Formula  Space group  Case  Theory  Remark  Result
one-monolayer-thick NbOI2 nanosheet adopting the NbOI2 structure type  -  at -1% biaxial strain, relaxed from a polar start  PBEsol  not checked against measurements; it has no polar well  calculated energy gap 0.67 eV
the aqueous cleavage of the Zn-Te bond of Zn(OH)(H2O)2-TeH (a cluster model of ZnTe) by water  -  3 further explicit waters, in pure water, hydrolysis  r2SCAN-D4/SMD//B3LYP-D4  this method missed its lab check; the change with temperature is unreliable; the vibrations don't confirm a saddle; the metal has fewer neighbors than in many solids, so may react far more easily than its film; the metal may hold too few waters; ωB97M-V's barriers on metals are below measured ones  log10 of the reaction rate per bond in 1/s from the Eyring equation for pure water at 80 °C 5.3; log10 of the reaction rate per bond in 1/s from the Eyring equation for pure water at 160 °C 5.6
β-gallium oxide  -  F_O-Fe_Ga, charge 0, spin 2, on the O site with 3 Ga at a mean 1.91 Å and the Ga site with 6 O at a mean 2.00 Å, about C1 symmetry, nucleus: O with 3 Ga at 1.84 to 2.03 Å and 1 Fe at 2.13 Å, 2.13 Å from the atom with the most spin  PBEsol on HSE06 geometries  the sign means little, as η is near 1  ¹⁷O quadrupolar coupling constant C_Q 2.72 MHz
B4 ZnO  -  Tc-on-Zn substitution, charge +2, spin 1/2, about Cs symmetry, nucleus: Tc with 5 O at 1.84 to 2.15 Å, part of the defect and with the most spin  HSE06  transition-metal guests' couplings missed their lab check; the ground state is unsure; the orbital term is left out, and may be large  ⁹⁹Tc hyperfine A-tensor eigenvalue with the smallest absolute value -134 MHz; ⁹⁹Tc principal hyperfine coupling constant of intermediate magnitude -276 MHz; largest-magnitude principal component of the technetium-99 hyperfine interaction -606 MHz; core spin-polarization term in the contact hyperfine coupling of technetium-99 -79.1 MHz
hydroxyl-covered hexagonal La2O3(0001) bearing 10.0 OH groups per square nanometer  -  N atom (in C6H18N3Ta; bonded to 2 C and Ta; N-C 1.44 to 1.45 Å, N-Ta 2.04 Å) of the adsorbed product of the step O-H* + O-Ta(NMe2)4* → (O)2Ta(NMe2)3* + HNMe2 (earlier: Ta(NMe2)5 binds at O-H and loses NMe2 as HNMe2), coverage 0.83 per nm²  r2SCAN on r2SCAN+rVV10 geometries  one of several forms of this termination; the surface is metastable, as it has a lower form; the product may have lower forms  ground-state q_Bader(N) -1.27 e
conversion of the ring species cyclo[CCCCHCHCH]* to cyclo[CCCCCHCH]* with release of H* onto Si/Ti-terminated Ti5Si3(0001)  -  -  harmonic transition-state theory on rev-vdW-DF2  this method missed its lab check on barriers; the program warned about an electronic state  log10(k_f/s⁻¹) at 200 °C -9.8; log10(k_f/s⁻¹) at 300 °C -5.7; log10(k_f/s⁻¹) at 400 °C -2.8; log10 k_b (s⁻¹ per site, unit coverages) at 300 °C -3.9
α-cristobalite SiO2(101) with 4.9 single silanols per nm²  -  reaction O-Ni(acac)* + H2S → O-Ni(SH)* + Hacac (co-reactant's ligand exchange; following O-H* + Ni(acac)2 → O-Ni(acac)* + Hacac; the grafted Ni is bonded to one O and one OH of the surface), 1.63 nm² cell  transition-state theory on rev-vdW-DF2//r2SCAN+rVV10  r2SCAN+rVV10 missed its lab check on barriers; the products lie above the transition state  log10 of the surface reaction rate constant in s⁻¹, starting from the adsorbed state, at 400 °C 11.3
Cu  Fm-3m  solute Co on the (111) surface, unreconstructed, with the A step (close-packed, with a square microfacet), on the vicinal (557) surface with terraces 12.4 Å wide, one Co per 7.6 Å of step, with Co attached to the step as an adatom  PBEsol  -  vertical distance above the unrelaxed step edge -0.21 Å; in-plane offset Δx from the unrelaxed step edge in the step-down direction 2.01 Å; shortest cobalt-copper distance 2.34 Å
NH3 adsorbed on CH2CHCH2-precovered Ir(111) with 1.9 CH2CHCH2 per nm²  -  1.03 nm² cell  rev-vdW-DF2  -  Bader net charge Q_ads 0.19 e; work-function difference between the surface with and without the adsorbate -0.64 eV; top harmonic vibrational frequency of the adsorbed species 3430 cm^-1
hydroxyl-covered anatase TiO2(001) with a terminal OH density of 4.7 × 10¹⁴ cm⁻²  -  Ti atom (in C8H20N2Ti; bonded to 2 N, and to 2 O of the surface) of the adsorbed product of the step O-H* + O-Ti(NEt2)3* → (O)2Ti(NEt2)2* + HNEt2 (earlier: Ti(NEt2)4 binds at O-H and loses NEt2 as HNEt2), coverage 0.78 per nm²  r2SCAN+rVV10  the real surface's full reconstruction is left out; the product may have lower forms  shortest Ti–N bond length 1.88 Å; distance from Ti to its farthest bonded N neighbor 1.96 Å; adsorbate–surface Ti–O bond length 1.81 Å; height relative to the topmost heavy atom of the surface before adsorption 1.1 Å
β-Si3N4(0001) surface with 6.0 NH2/nm² and 6.0 NH/nm²  -  reaction N-H* + Zr(OMe)4 → N-Zr(OMe)3* + MeOH (first ligand exchange), 1.50 nm² cell  RPBE//r2SCAN+rVV10  r2SCAN+rVV10 missed its lab check on barriers  reaction barrier with respect to the adsorbed initial state 1.06 eV; TS energy relative to isolated reactants 1.22 eV; reverse energy barrier from the product state before desorption 0.49 eV
hydroxylated rutile SnO2(110), 4.7 OH_t and 4.7 OH_b per nm²  -  O atom (in HOZn; bonded to H and Zn; accepting an H bond from O) of the adsorbed product of the step O-ZnEt* + H2O → O-Zn(OH)* + C2H6 (earlier: ZnEt2 binds at O-H and loses Et as C2H6), coverage 0.78 per nm²  HSE06 ΔSCF on r2SCAN+rVV10 geometries  not checked against measurements; the product may have lower forms  O 1s CLS relative to O coordinated to 2 H in an isolated H2O molecule -3.67 eV
4H-silicon carbide  -  Pt_Si defect, 4H polytype, charge 0, spin 1, on the hexagonal site of Si, about Cs symmetry, nucleus: C with 4 Si at 1.88 to 1.89 Å, 4.76 Å from the atom with the most spin  r2SCAN on HSE06 geometries  the ground state is unsure  ∫(ρ↑ − ρ↓) dV over the atom's Voronoi cell 0.026 electrons
Si2H6* dissociation to SiH3SiH2* + H* on the (112) face of Si-terminated tetragonal WSi2 carrying 9.6 CO per nm²  -  1.24 nm² cell  RPBE//rev-vdW-DF2  the layer has a lower arrangement that the search missed; the surface itself rearranges; counts from the reactant's rearranged layer; the search may have missed a lower arrangement of the layer; may include a further rebuilding of the surface; the layer is metastable; the top lies below the separated reactants or products  apparent activation barrier, referenced to the gas-phase reactant 1.80 eV; change in transition-state energy from the clean surface, with both energies relative to the gas 1.19 eV
gas-phase reaction GeH3OCH3 + CH3OH → GeH2(OCH3)2 + H2  -  -  ωB97X-D3(BJ)  -  S(TS) − S(separated reactants) at 298 K and 1 bar on the singlet spin surface -166.9 J/(mol K); zero-point energy correction to the activation enthalpy from separated reactants (singlet pathway) -5.7 kJ/mol
amorphous In-Zn-O with In:Zn = 5:1  -  O atom (bonded to 2 In and 2 Zn; 2.61 Å from the defect) at an O vacancy (charge +2; the missing O was bonded to 2 In and 1 Zn; nearest metals Zn at 2.3 Å, In at 2.3 Å, In at 2.5 Å, Zn at 3.0 Å and Zn at 3.1 Å)  r2SCAN  not checked against measurements; a learned potential made the glass; without the cell's charged background, about 0.2 eV higher per unit of positive charge; with the core hole its sign may differ  initial-state O 1s core-level binding energy shift relative to the O average in the defect-free film -0.07 eV; initial-state contribution to the O 1s binding energy shift, referenced to the same atom with no defect present 0.40 eV